{"formula": "NiPt2Co", "sg": "Cmmm", "case": "+2% biaxial strain in the (010) plane", "xc": "GGA-PBE", "volume [Å³/atom]": 13.7}